Q: What does HSE06 give for a substitutional Te atom paired with a monovacancy in diamond cubic silicon in Fd-3m, cubic (charge +1, spin 1/2, about Cs symmetry, nucleus: Si with 4 Si at 2.35 to 2.36 Å, 5.9 Å from the atom with the most spin) (remark: the isotropic part lacks core polarization)?
A: The weakest principal silicon-29 hyperfine coupling is -8.28 MHz, the middle principal silicon-29 HFC value by magnitude is -8.63 MHz and the largest-magnitude principal component of A(²⁹Si) is -14.1 MHz.